With a dielectric-dependent hybrid + spin-orbit coupling, we obtain for the LaGa$_{0.75}$Sc$_{0.25}$O$_{3}$/YScO$_{3}$ heterojunction, pseudomorphic on K$_{0.5}$Ag$_{0.5}$TaO$_{3}$(001) a band offset VBM(LaGa$_{0.75}$Sc$_{0.25}$O$_{3}$) − VBM(YScO$_{3}$) of -0.0292 eV, a calculated bandgap of LaGa$_{0.75}$Sc$_{0.25}$O$_{3}$ of 6.40 eV and a calculated bandgap of YScO$_{3}$ of 6.66 eV. Calculations on the SrHf$_{0.5}$Sn$_{0.5}$O$_{3}$/CaZrO$_{3}$ heterojunction, pseudomorphic on SrZr$_{0.25}$Sn$_{0.75}$O$_{3}$(001) with a dielectric-dependent hybrid + spin-orbit coupling yield a band offset VBM(SrHf$_{0.5}$Sn$_{0.5}$O$_{3}$) − VBM(CaZrO$_{3}$) of -0.248 eV, a calculated bandgap of SrHf$_{0.5}$Sn$_{0.5}$O$_{3}$ of 6.77 eV and a calculated bandgap of CaZrO$_{3}$ of 6.07 eV. Calculations on the SrZr$_{0.75}$Hf$_{0.25}$O$_{3}$/KNbO$_{3}$ heterojunction, pseudomorphic on SrZr$_{0.75}$Hf$_{0.25}$O$_{3}$(001) with a dielectric-dependent hybrid + spin-orbit coupling yield a band offset VBM(SrZr$_{0.75}$Hf$_{0.25}$O$_{3}$) − VBM(KNbO$_{3}$) of -0.795 eV, a calculated bandgap of SrZr$_{0.75}$Hf$_{0.25}$O$_{3}$ of 6.03 eV and a calculated bandgap of KNbO$_{3}$ of 2.69 eV. With HSE06 + spin-orbit coupling, we obtain for the Ge/GaAs$_{0.25}$P$_{0.625}$Sb$_{0.125}$ heterojunction, pseudomorphic on Ge(110) a band offset VBM(Ge) − VBM(GaAs$_{0.25}$P$_{0.625}$Sb$_{0.125}$) of 0.595 eV, a calculated bandgap of Ge of 0.716 eV and a calculated bandgap of GaAs$_{0.25}$P$_{0.625}$Sb$_{0.125}$ of 1.56 eV. Calculations on the ZnO/Mg$_{0.25}$Cd$_{0.25}$Zn$_{0.5}$O heterojunction, pseudomorphic on ZnO(0001) with HSE06 + spin-orbit coupling (remark: this method failed a lab check: barrier for holes) yield a band offset VBM(ZnO) − VBM(Mg$_{0.25}$Cd$_{0.25}$Zn$_{0.5}$O) of 0.173 eV. Calculations on the InP$_{0.9375}$Sb$_{0.0625}$/Hg$_{0.4375}$Cd$_{0.5625}$S heterojunction, pseudomorphic on InP$_{0.9375}$Sb$_{0.0625}$(110) with HSE06 + spin-orbit coupling yield a band offset VBM(InP$_{0.9375}$Sb$_{0.0625}$) − VBM(Hg$_{0.4375}$Cd$_{0.5625}$S) of 0.640 eV, a calculated bandgap of InP$_{0.9375}$Sb$_{0.0625}$ of 1.11 eV and a calculated bandgap of Hg$_{0.4375}$Cd$_{0.5625}$S of 1.23 eV. With a dielectric-dependent hybrid + spin-orbit coupling, we obtain for the β-Ga$_{2}$O$_{3}$/β-Al$_{0.75}$In$_{0.5}$Ga$_{0.75}$O$_{3}$ heterojunction, pseudomorphic on β-Ga$_{2}$O$_{3}$(001) (remark: this method failed a lab check: barrier for holes) a band offset VBM(β-Ga$_{2}$O$_{3}$) − VBM(β-Al$_{0.75}$In$_{0.5}$Ga$_{0.75}$O$_{3}$) of -0.112 eV. Calculations on the β-In$_{0.25}$Ga$_{1.75}$O$_{3}$/β-Al$_{0.25}$Ga$_{1.75}$O$_{3}$ heterojunction, pseudomorphic on β-In$_{0.25}$Ga$_{1.75}$O$_{3}$($\bar{2}$01) with a dielectric-dependent hybrid + spin-orbit coupling (remark: this method failed a lab check: barrier for holes) yield a band offset VBM(β-In$_{0.25}$Ga$_{1.75}$O$_{3}$) − VBM(β-Al$_{0.25}$Ga$_{1.75}$O$_{3}$) of 0.0708 eV. With HSE06 + spin-orbit coupling, we obtain for the CdS$_{0.1875}$Se$_{0.8125}$/InAs$_{0.125}$P$_{0.75}$Sb$_{0.125}$ heterojunction, pseudomorphic on GaSb(110) a band offset VBM(CdS$_{0.1875}$Se$_{0.8125}$) − VBM(InAs$_{0.125}$P$_{0.75}$Sb$_{0.125}$) of -0.826 eV, a calculated bandgap of CdS$_{0.1875}$Se$_{0.8125}$ of 1.44 eV and a calculated bandgap of InAs$_{0.125}$P$_{0.75}$Sb$_{0.125}$ of 0.538 eV. Calculations on the β-Al$_{1.25}$Ga$_{0.75}$O$_{3}$/β-Ga$_{2}$O$_{3}$ heterojunction, pseudomorphic on β-AlGaO$_{3}$($\bar{2}$01) with a dielectric-dependent hybrid + spin-orbit coupling (remark: this method failed a lab check: barrier for holes) yield a band offset VBM(β-Al$_{1.25}$Ga$_{0.75}$O$_{3}$) − VBM(β-Ga$_{2}$O$_{3}$) of -0.322 eV. With HSE06 + spin-orbit coupling, we obtain for the In$_{0.125}$Al$_{0.25}$Ga$_{0.625}$N/In$_{0.25}$Al$_{0.75}$N heterojunction, pseudomorphic on GaN(10$\bar{1}$0) (remark: this method failed a lab check: barrier for holes) a band offset VBM(In$_{0.125}$Al$_{0.25}$Ga$_{0.625}$N) − VBM(In$_{0.25}$Al$_{0.75}$N) of 0.196 eV. With a dielectric-dependent hybrid + spin-orbit coupling, we obtain for the KTaO$_{3}$/AgNbO$_{3}$ heterojunction, pseudomorphic on SrTiO$_{3}$(001) a band offset VBM(KTaO$_{3}$) − VBM(AgNbO$_{3}$) of -1.10 eV, a calculated bandgap of KTaO$_{3}$ of 3.85 eV and a calculated bandgap of AgNbO$_{3}$ of 2.18 eV. With HSE06 + spin-orbit coupling, we obtain for the InAs$_{0.375}$P$_{0.625}$/Zn$_{0.3125}$Cd$_{0.6875}$Se heterojunction, pseudomorphic on InP(110) a band offset VBM(InAs$_{0.375}$P$_{0.625}$) − VBM(Zn$_{0.3125}$Cd$_{0.6875}$Se) of 0.607 eV, a calculated bandgap of InAs$_{0.375}$P$_{0.625}$ of 0.977 eV and a calculated bandgap of Zn$_{0.3125}$Cd$_{0.6875}$Se of 1.56 eV. With HSE06 + spin-orbit coupling, we obtain for the Cd$_{0.125}$Zn$_{0.875}$O/ZnO heterojunction, pseudomorphic on Cd$_{0.125}$Zn$_{0.875}$O(0001) (remark: this method failed a lab check: barrier for holes) a band offset VBM(Cd$_{0.125}$Zn$_{0.875}$O) − VBM(ZnO) of 0.0779 eV. With a dielectric-dependent hybrid + spin-orbit coupling, we obtain for the β-Al$_{0.25}$Ga$_{1.75}$O$_{3}$/β-AlGaO$_{3}$ heterojunction, pseudomorphic on β-Ga$_{2}$O$_{3}$(001) (remark: this method failed a lab check: barrier for holes) a band offset VBM(β-Al$_{0.25}$Ga$_{1.75}$O$_{3}$) − VBM(β-AlGaO$_{3}$) of 0.0929 eV. With a dielectric-dependent hybrid + spin-orbit coupling, we obtain for the AgNbO$_{3}$/PbSnO$_{3}$ heterojunction, pseudomorphic on KTa$_{0.5}$Nb$_{0.5}$O$_{3}$(001) a band offset VBM(AgNbO$_{3}$) − VBM(PbSnO$_{3}$) of 0.321 eV, a calculated bandgap of AgNbO$_{3}$ of 2.24 eV and a calculated bandgap of PbSnO$_{3}$ of 3.18 eV. With HSE06 + spin-orbit coupling, we obtain for the In$_{0.1875}$Al$_{0.25}$Ga$_{0.5625}$N/Al$_{0.5}$Ga$_{0.5}$N heterojunction, pseudomorphic on GaN(0001) (remark: this method failed a lab check: barrier for holes) a band offset VBM(In$_{0.1875}$Al$_{0.25}$Ga$_{0.5625}$N) − VBM(Al$_{0.5}$Ga$_{0.5}$N) of 0.278 eV. Calculations on the β-AlGaO$_{3}$/β-Al$_{0.5}$Ga$_{1.5}$O$_{3}$ heterojunction, pseudomorphic on β-Al$_{1.5}$Ga$_{0.5}$O$_{3}$($\bar{2}$01) with a dielectric-dependent hybrid + spin-orbit coupling (remark: this method failed a lab check: barrier for holes) yield a band offset VBM(β-AlGaO$_{3}$) − VBM(β-Al$_{0.5}$Ga$_{1.5}$O$_{3}$) of -0.176 eV. Calculations on the β-Al$_{1.25}$In$_{0.25}$Ga$_{0.5}$O$_{3}$/β-Al$_{1.5}$In$_{0.25}$Ga$_{0.25}$O$_{3}$ heterojunction, pseudomorphic on β-Ga$_{2}$O$_{3}$(001) with a dielectric-dependent hybrid + spin-orbit coupling (remark: this method failed a lab check: barrier for holes) yield a band offset VBM(β-Al$_{1.25}$In$_{0.25}$Ga$_{0.5}$O$_{3}$) − VBM(β-Al$_{1.5}$In$_{0.25}$Ga$_{0.25}$O$_{3}$) of 0.0812 eV. Calculations on the Al$_{0.25}$Ga$_{0.75}$N/In$_{0.0625}$Al$_{0.125}$Ga$_{0.8125}$N heterojunction, pseudomorphic on GaN(10$\bar{1}$0) with HSE06 + spin-orbit coupling (remark: this method failed a lab check: barrier for holes) yield a band offset VBM(Al$_{0.25}$Ga$_{0.75}$N) − VBM(In$_{0.0625}$Al$_{0.125}$Ga$_{0.8125}$N) of -0.154 eV. Calculations on the GaSb/Hg$_{0.4375}$Cd$_{0.5625}$S$_{0.6875}$Te$_{0.3125}$ heterojunction, pseudomorphic on InAs(110) with HSE06 + spin-orbit coupling yield a band offset VBM(GaSb) − VBM(Hg$_{0.4375}$Cd$_{0.5625}$S$_{0.6875}$Te$_{0.3125}$) of 0.928 eV, a calculated bandgap of GaSb of 0.619 eV and a calculated bandgap of Hg$_{0.4375}$Cd$_{0.5625}$S$_{0.6875}$Te$_{0.3125}$ of 0.657 eV. With a dielectric-dependent hybrid + spin-orbit coupling, we obtain for β-Al0.25In0.5Ga1.25O3/β-Al1.25Ga0.75O3 on β-Ga2O3(010) (remark: this method failed a lab check: barrier for holes) a band offset VBM(β-Al$_{0.25}$In$_{0.5}$Ga$_{1.25}$O$_{3}$) − VBM(β-Al$_{1.25}$Ga$_{0.75}$O$_{3}$) of 0.212 eV. Calculations on the ZnSe$_{0.625}$Te$_{0.375}$/InP heterojunction, pseudomorphic on InP(110) with HSE06 + spin-orbit coupling yield a band offset VBM(ZnSe$_{0.625}$Te$_{0.375}$) − VBM(InP) of 0.0434 eV, a calculated bandgap of ZnSe$_{0.625}$Te$_{0.375}$ of 1.74 eV and a calculated bandgap of InP of 1.38 eV. With a dielectric-dependent hybrid + spin-orbit coupling, we obtain for the β-Ga$_{2}$O$_{3}$/β-In$_{0.25}$Ga$_{1.75}$O$_{3}$ heterojunction, pseudomorphic on β-AlIn$_{0.25}$Ga$_{0.75}$O$_{3}$($\bar{2}$01) (remark: this method failed a lab check: barrier for holes) a band offset VBM(β-Ga$_{2}$O$_{3}$) − VBM(β-In$_{0.25}$Ga$_{1.75}$O$_{3}$) of -0.156 eV.